Calculated properties

* 4H-carborundum [P6_3mc], B substitutional on Si (B_Si), h configuration on the Si sublattice, M(q = 0) = 1 μ_B, M(q = -1) = 0 μ_B: HSE (remark: from an extrapolated curve; such values missed their lab check) energy released on relaxing charge state 0 from the equilibrium geometry of charge state -1 to its own 0.59 eV, dimensionless Huang–Rhys coupling constant S for the defect relaxing in charge state 0 from its charge -1 geometry 13
* α-aluminum(III) oxide [R-3c], Mg substitutional on Al (Mg_Al), total spin moment of 2 μB in the +1 charge state and 1 μB in the 0 charge state: HSE (remark: from an extrapolated curve; such values missed their lab check) energy released on relaxing charge state +1 from the equilibrium geometry of charge state 0 to its own 1.23 eV, dimensionless Huang–Rhys coupling constant S for the defect relaxing in charge state +1 from its charge 0 geometry 21
* diamond (carbon), substitutional Zr atom (Zr_C), total spin moment of 1 μB in the +1 charge state and 0 μB in the 0 charge state: HSE (remark: such values missed their lab check) energy released on relaxing charge state +1 from the equilibrium geometry of charge state 0 to its own 0.27 eV, dimensionless Huang–Rhys coupling constant S for the defect relaxing in charge state +1 from its charge 0 geometry 7.4, effective vibrational energy ħΩ of the charge +1 state along the +1/0 configuration coordinate 36 meV, energy released on relaxing charge state 0 from the equilibrium geometry of charge state +1 to its own 0.32 eV, dimensionless Huang–Rhys coupling constant S for the defect relaxing in charge state 0 from its charge +1 geometry 8.1, effective vibrational energy ħΩ of the charge 0 state along the +1/0 configuration coordinate 40 meV
* hexagonal lanthanum sesquioxide [P-3m1], N substitutional on O (N_O), μ_tot(q = +4) = 1 μB, μ_tot(q = +3) = 2 μB, q = +4 in a metastable atomic configuration: DD-r²SCAN (remark: may be a broken-symmetry spin state; one charge is never the lowest (negative U); such values missed their lab check) energy released on relaxing charge state +4 from the equilibrium geometry of charge state +3 to its own 1.02 eV, dimensionless Huang–Rhys coupling constant S for the defect relaxing in charge state +4 from its charge +3 geometry 37, effective vibrational energy ħΩ of the charge +4 state along the +4/+3 configuration coordinate 22 meV, energy released on relaxing charge state +3 from the equilibrium geometry of charge state +4 to its own 1.11 eV, dimensionless Huang–Rhys coupling constant S for the defect relaxing in charge state +3 from its charge +4 geometry 40, effective vibrational energy ħΩ of the charge +3 state along the +4/+3 configuration coordinate 23 meV
* diamond cubic Si [Fd-3m], In on Si's site next to interstitial Ni, net spin 0 μB at charge +1 and 1 μB at charge 0: r²SCAN (remark: such values missed their lab check) energy released on relaxing charge state +1 from the equilibrium geometry of charge state 0 to its own 0.05 eV, dimensionless Huang–Rhys coupling constant S for the defect relaxing in charge state +1 from its charge 0 geometry 2.0, effective vibrational energy ħΩ of the charge +1 state along the +1/0 configuration coordinate 23 meV, energy released on relaxing charge state 0 from the equilibrium geometry of charge state +1 to its own 0.05 eV, dimensionless Huang–Rhys coupling constant S for the defect relaxing in charge state 0 from its charge +1 geometry 2.1, effective vibrational energy ħΩ of the charge 0 state along the +1/0 configuration coordinate 25 meV
* baddeleyite (zirconium(IV) oxide), Pt substitutional on Zr (Pt_Zr), total spin moment of 0 μB in the 0 charge state and 1 μB in the -1 charge state: r²SCAN (remark: one charge is never the lowest (negative U); such values missed their lab check) energy released on relaxing charge state 0 from the equilibrium geometry of charge state -1 to its own 1.33 eV, dimensionless Huang–Rhys coupling constant S for the defect relaxing in charge state 0 from its charge -1 geometry 24, effective vibrational energy ħΩ of the charge 0 state along the 0/-1 configuration coordinate 50 meV, energy released on relaxing charge state -1 from the equilibrium geometry of charge state 0 to its own 1.17 eV, dimensionless Huang–Rhys coupling constant S for the defect relaxing in charge state -1 from its charge 0 geometry 25, effective vibrational energy ħΩ of the charge -1 state along the 0/-1 configuration coordinate 41 meV
* zinc-blende gallium monoarsenide [F-43m], Rh at an interstitial site (Rh_i), total spin moment of 1 μB in the 0 charge state and 0 μB in the -1 charge state: DD-r²SCAN (remark: such values missed their lab check) energy released on relaxing charge state 0 from the equilibrium geometry of charge state -1 to its own 0.32 eV, energy released on relaxing charge state -1 from the equilibrium geometry of charge state 0 to its own 0.47 eV
* monoclinic HfO2 [P21/c], C on O's site next to La on Hf's site, on the O site with 4 Hf neighbours at a mean 2.20 Å, net spin 0 μB at charge -1 and 1 μB at charge -2, in a metastable form at charge -1: HISS (remark: a lower electronic state was found; such values missed their lab check) energy released on relaxing charge state -1 from the equilibrium geometry of charge state -2 to its own 0.92 eV, dimensionless Huang–Rhys coupling constant S for the defect relaxing in charge state -1 from its charge -2 geometry 26, effective vibrational energy ħΩ of the charge -1 state along the -1/-2 configuration coordinate 28 meV, energy released on relaxing charge state -2 from the equilibrium geometry of charge state -1 to its own 0.92 eV, dimensionless Huang–Rhys coupling constant S for the defect relaxing in charge state -2 from its charge -1 geometry 26, effective vibrational energy ħΩ of the charge -2 state along the -1/-2 configuration coordinate 28 meV
* β-trisilicon tetranitride, defect pair of H at an interstitial site and H at an interstitial site (H_i–H_i), μ_tot(q = -1) = 1 μB, μ_tot(q = -2) = 0 μB, q = -2 in a metastable atomic configuration: r²SCAN (remark: one charge is never the lowest (negative U); the pair isn't bound at some charges; from an extrapolated curve; such values missed their lab check) energy released on relaxing charge state -2 from the equilibrium geometry of charge state -1 to its own 1.46 eV, dimensionless Huang–Rhys coupling constant S for the defect relaxing in charge state -2 from its charge -1 geometry 26
* rutile titanium(IV) oxide [P4_2/mnm], Al substitutional on Ti (Al_Ti), total spin moment of 1 μB in the 0 charge state and 0 μB in the -1 charge state: HISS (remark: depends on the cell's size; from an extrapolated curve; such values missed their lab check) energy released on relaxing charge state 0 from the equilibrium geometry of charge state -1 to its own 1.58 eV, dimensionless Huang–Rhys coupling constant S for the defect relaxing in charge state 0 from its charge -1 geometry 42
* zinc-blende ZnS [F-43m], Sc substitutional on Zn (Sc_Zn), total spin moment of 0 μB in the +1 charge state and 1 μB in the 0 charge state: HSE (remark: such values missed their lab check) energy released on relaxing charge state +1 from the equilibrium geometry of charge state 0 to its own 0.35 eV, dimensionless Huang–Rhys coupling constant S for the defect relaxing in charge state +1 from its charge 0 geometry 11, effective vibrational energy ħΩ of the charge +1 state along the +1/0 configuration coordinate 29 meV, energy released on relaxing charge state 0 from the equilibrium geometry of charge state +1 to its own 0.34 eV, dimensionless Huang–Rhys coupling constant S for the defect relaxing in charge state 0 from its charge +1 geometry 11, effective vibrational energy ħΩ of the charge 0 state along the +1/0 configuration coordinate 29 meV
* wurtzite AlN [P63mc], B on Al's site next to a vacancy of N, net spin 0 μB at charge +1 and 1 μB at charge 0: DD-r²SCAN (remark: such values missed their lab check) energy released on relaxing charge state +1 from the equilibrium geometry of charge state 0 to its own 1.08 eV, dimensionless Huang–Rhys coupling constant S for the defect relaxing in charge state +1 from its charge 0 geometry 13, effective vibrational energy ħΩ of the charge +1 state along the +1/0 configuration coordinate 81 meV, energy released on relaxing charge state 0 from the equilibrium geometry of charge state +1 to its own 0.87 eV, dimensionless Huang–Rhys coupling constant S for the defect relaxing in charge state 0 from its charge +1 geometry 11, effective vibrational energy ħΩ of the charge 0 state along the +1/0 configuration coordinate 74 meV
* alpha-quartz silicon(IV) oxide, defect pair of a C substitutional on O and K at an interstitial site (C_O–K_i), μ_tot(q = +1) = 2 μB, μ_tot(q = 0) = 1 μB, q = 0 in a metastable atomic configuration: DD-r²SCAN (remark: such values missed their lab check) energy released on relaxing charge state +1 from the equilibrium geometry of charge state 0 to its own 1.30 eV, dimensionless Huang–Rhys coupling constant S for the defect relaxing in charge state +1 from its charge 0 geometry 37, effective vibrational energy ħΩ of the charge +1 state along the +1/0 configuration coordinate 28 meV, energy released on relaxing charge state 0 from the equilibrium geometry of charge state +1 to its own 1.24 eV, dimensionless Huang–Rhys coupling constant S for the defect relaxing in charge state 0 from its charge +1 geometry 33, effective vibrational energy ħΩ of the charge 0 state along the +1/0 configuration coordinate 30 meV
* beta-gallium sesquioxide [C2/m], defect pair of a S substitutional on O and a vacancy on the O sublattice (S_O–V_O), O sites with 3 Ga ligands, mean bond length 1.91 Å, and 4 Ga ligands, mean bond length 2.01 Å, net spin moment 1 μB when the charge is +3 and 0 μB when it is +2: HISS (remark: one charge is never the lowest (negative U); the same atoms are lower as another defect; the pair isn't bound at some charges; such values missed their lab check) energy released on relaxing charge state +3 from the equilibrium geometry of charge state +2 to its own 1.15 eV, dimensionless Huang–Rhys coupling constant S for the defect relaxing in charge state +3 from its charge +2 geometry 31, effective vibrational energy ħΩ of the charge +3 state along the +3/+2 configuration coordinate 31 meV, energy released on relaxing charge state +2 from the equilibrium geometry of charge state +3 to its own 1.53 eV, dimensionless Huang–Rhys coupling constant S for the defect relaxing in charge state +2 from its charge +3 geometry 36, effective vibrational energy ħΩ of the charge +2 state along the +3/+2 configuration coordinate 38 meV
* hafnium zirconate [Pc], N at an interstitial site (N_i), total spin moment of 1 μB in the -2 charge state and 0 μB in the -3 charge state: HSE (remark: one charge is never the lowest (negative U); the same atoms are lower as another defect; such values missed their lab check) energy released on relaxing charge state -2 from the equilibrium geometry of charge state -3 to its own 1.48 eV, dimensionless Huang–Rhys coupling constant S for the defect relaxing in charge state -2 from its charge -3 geometry 44, effective vibrational energy ħΩ of the charge -2 state along the -2/-3 configuration coordinate 29 meV, energy released on relaxing charge state -3 from the equilibrium geometry of charge state -2 to its own 1.67 eV, dimensionless Huang–Rhys coupling constant S for the defect relaxing in charge state -3 from its charge -2 geometry 46, effective vibrational energy ħΩ of the charge -3 state along the -2/-3 configuration coordinate 32 meV
* zinc-blende GeSi [F-43m], Re on Si's site: r²SCAN with HSE06 band edges (remark: unreliable, as a larger cell changes the relaxation energy greatly) Franck–Condon relaxation energy on electron trapping by the 0 charge state 0.14 eV
* rutile germanium(IV) oxide, Ag substitutional on Ge (Ag_Ge), total spin moment of 1 μB in the 0 charge state and 2 μB in the -1 charge state: DD-r²SCAN (remark: such values missed their lab check) energy released on relaxing charge state 0 from the equilibrium geometry of charge state -1 to its own 0.91 eV, dimensionless Huang–Rhys coupling constant S for the defect relaxing in charge state 0 from its charge -1 geometry 13, effective vibrational energy ħΩ of the charge 0 state along the 0/-1 configuration coordinate 65 meV, energy released on relaxing charge state -1 from the equilibrium geometry of charge state 0 to its own 1.01 eV, dimensionless Huang–Rhys coupling constant S for the defect relaxing in charge state -1 from its charge 0 geometry 14, effective vibrational energy ħΩ of the charge -1 state along the 0/-1 configuration coordinate 66 meV